First-principles data

[RPBE] alpha-Ti (space group #194): density of states within about 0.2 eV of the Fermi level = 1.028 states/eV per atom, mean Fermi velocity = 2.833 10⁵ m/s
[PBEsol] Ag1 Ge1 Zr1 (space group #139): density of states within about 0.2 eV of the Fermi level = 0.285 states/eV per atom
[PBEsol] Ag1 Se2 Tl1 (space group #119), fixed AgTlTe₂ cell: density of states within about 0.2 eV of the Fermi level = 0.528 states/eV per atom, mean Fermi velocity = 5.548 10⁵ m/s
[optB88-vdW] rutile-type IrO₂, -2% (110) biaxial strain: density of states within about 0.2 eV of the Fermi level = 0.477 states/eV per atom
[PBEsol] PtIrNi2Si4 (space group Pm): density of states within about 0.2 eV of the Fermi level = 0.266 states/eV per atom
[PW91] Nb2 Se1 Te3, freestanding sheet, +1.6% uniaxial strain along the shortest lattice vector, other dimensions fixed: density of states within about 0.2 eV of the Fermi level = 0.832 states/eV per atom
[PW91] Cd4 O5 Zn1 (space group #166) (remark: doubtful): density of states within about 0.2 eV of the Fermi level = 0.025 states/eV per atom
[PBE] Ge1 Pt2 Si1 (space group #123): density of states within about 0.2 eV of the Fermi level = 0.453 states/eV per atom, mean Fermi velocity = 7.433 10⁵ m/s, shear modulus (Hill average) = 15.02 GPa, Young's modulus (Hill average) = 43.73 GPa, elastic constant C11 = 180.6 GPa, elastic constant C12 = 154.7 GPa